Simulation summary

* GdThPd$_2$ (space group Amm2): r²SCAN computed energy gap including spin-orbit interaction 0.00 eV
* CoGaGe$_2$ (space group Cmcm): r²SCAN Co 3d PDOS at E$_F$ (states/eV/Co atom) 0.67, Ga 4s PDOS at E$_F$ (states/eV/Ga atom) 0.078, Ga 4p PDOS at E$_F$ (states/eV/Ga atom) 0.12, Ge 4s PDOS at E$_F$ (states/eV/Ge atom) 0.10, Ge 4p PDOS at E$_F$ (states/eV/Ge atom) 0.095
* TaSn$_2$ (space group I4/mcm): r²SCAN Ta 5d PDOS at E$_F$ (states/eV/Ta atom) 0.97, Sn 5s PDOS at E$_F$ (states/eV/Sn atom) 0.041, Sn 5p PDOS at E$_F$ (states/eV/Sn atom) 0.34
* Sr$_2$Zn$_3$InSn$_4$ (space group P$\bar{4}$m2): r²SCAN unscreened Drude ħω_p 4.62 eV, lowest bare plasma energy over all polarisations 1.08 eV, lowest plasmon excitation energy 11.96 eV, solar absorptance of an opaque sample 40 %, visible transmittance T$_{vis}$ at a film thickness of 10 nm 16 %, width of the hyperbolic region 0.71 eV
* Ba3SrIn (space group Pmma): r²SCAN magnetic moment 0.00 μB per atom
* La$_8$SnSb$_5$ (space group I$\bar{4}$): r2SCAN+rVV10 nearest-neighbour bond length d(La–Sb) 3.22 angstrom, nearest-neighbour bond length d(La–Sn) 3.23 angstrom
* Fe3Ge2 (space group P-6m2): r²SCAN ρλ figure of merit along the worst transport axis 18.9 ×10⁻¹⁶ Ω m², charge-current spin polarization P$_j$ 62 %
* SiBiP (space group Cc): r2SCAN+rVV10 E$_F$-referenced center of mass of the occupied P 3p partial DOS -3.80 eV
* Zr$_7$Zn (space group P4/mmm): r²SCAN computed bandgap 0.00 eV
* Sc$_6$Ag$_5$Ga (space group Cmmm): r²SCAN nearest-neighbour bond length d(Sc–Ga) 2.93 angstrom, nearest-neighbour bond length d(Sc–Ag) 2.94 angstrom
* La$_4$FeGa$_3$O$_{12}$ (space group P$\bar{1}$): r2SCAN+U magnetic moment 0.00 μB per atom
* Rb3W2Cl9 (space group P63/mmc): r2SCAN+U+rVV10 average volume per atom 27.0 Å^3/atom
* V$_3$O$_5$F (space group Pm): r2SCAN+U elastic shear modulus 94.8 GPa, E 246 GPa, Poisson ratio 0.30, ρ 4.56 g/cm^3, hydrostatic bulk modulus 201 GPa, universal anisotropic index 0.59
* ScZr$_2$Al (space group P4/mmm): r²SCAN ρλ figure of merit along the worst transport axis 14.4 ×10⁻¹⁶ Ω m²
* RbCrGeS$_3$ (space group P2$_1$/m): r²SCAN magnetic moment 0.50 μB per atom
* C$_2$H$_7$NO$_2$S (space group P2$_1$/c): r2SCAN+rVV10 shifted to the HSE06 gap photon energy at which the direct absorption coefficient reaches 1 μm⁻¹ 8.05 eV, computed energy difference ΔE (absorption onset minus band gap) 0.73 eV, photon energy at which the direct absorption coefficient reaches 10 μm⁻¹ 8.61 eV, absorption coefficient at 589 nm from direct transitions 0.00 per μm, η$_{max}$ of an ideal 0.5 μm thick solar cell (direct transitions only) 0.0 %
* PuOSe (space group P4/nmm): r²SCAN cohesive energy 5.53 eV/atom, ρ 10.67 g/cm^3, ΔE$_f$ with SOC -2.685 eV/atom
* CaEu2AsBr3 (space group P4/mmm): r2SCAN+rVV10 avg. Bader vol. (Ca) 14.8 Å³, avg. Bader vol. (Eu) 20.8 Å³, avg. Bader vol. (As) 41.9 Å³, avg. Bader vol. (Br) 39.5 Å³
* Cu$_6$GeWS$_8$ (space group P6$_3$mc): r²SCAN band gap pressure coefficient 37.4 meV/GPa, computed V(dE_g/dV) -2.48 eV, hydrostatic bulk modulus 66.3 GPa
* Sc$_6$Ni$_2$Ag (space group Immm): r²SCAN real dielectric function ε$_1$(633 nm) -1.8, imaginary part of the dielectric function at 633 nm 16
* post-perovskite calcium iridate: r²SCAN C$_{abs}$/V of a small sphere in water (400–700 nm) 3.1 μm²/μm³, C$_{abs}$/V of a small sphere in water (700–1350 nm) 7.9 μm²/μm³
* AgTa3O8 (space group Ibam): r2SCAN shifted to the HSE06 gap photon energy at which the direct absorption coefficient reaches 1 μm⁻¹ 3.84 eV, computed energy difference ΔE (absorption onset minus band gap) 0.13 eV, photon energy at which the direct absorption coefficient reaches 10 μm⁻¹ 4.55 eV, absorption coefficient at 589 nm from direct transitions 0.00 per μm, η$_{max}$ of an ideal 0.5 μm thick solar cell (direct transitions only) 0.2 %
* Mg$_3$PtAl$_3$Si$_2$ (space group P$\bar{6}$2m): r²SCAN average Mg Bader charge 1.62 e, average Pt Bader charge -4.27 e, average Al Bader charge 1.67 e, average Si Bader charge -2.80 e
* ScMgIr2Ga2 (space group P-3m1): r²SCAN number of 3d electrons per scandium atom in filled states 1.9, E$_F$-referenced center of mass of the occupied Sc 3d partial DOS -2.54 eV, number of 5d electrons per iridium atom in filled states 8.2, E$_F$-referenced center of mass of the occupied Ir 5d partial DOS -2.86 eV, number of 4s electrons per gallium atom in filled states 1.2, E$_F$-referenced center of mass of the occupied Ga 4s partial DOS -7.46 eV